Simulation summary

reaction CH3CNC* + O* → CH2CNC* + OH* on the Ru(0001) surface by r2SCAN+rVV10//rev-vdW-DF2 (remark: the same calculation in rev-vdW-DF2 missed its lab check) -> barrier height from the separately adsorbed reactants 1.45 eV
reaction CH3CH* + O* → CH2CH* + OH* on the Mo(111) surface by rev-vdW-DF2 (remark: this method missed its lab check) -> barrier height from the separately adsorbed reactants 0.97 eV